According to Boltzmann equation in PET-MAD (on a structure that the potential relaxed and DFT didn't), Cd1 P2 Si1 [#115] (temperature: 300) has a MFP below which phonons contribute 50% of κ_lat at 300 K (ML potential, BTE) of 60.0 nm. At the Boltzmann equation in PET-MAD (on a structure that the potential relaxed and DFT didn't) level, eitelite Na₂Mg(CO₃)₂ (temperature: 300) shows a MFP below which phonons contribute 50% of κ_lat at 300 K (ML potential, BTE) of 3.9 nm.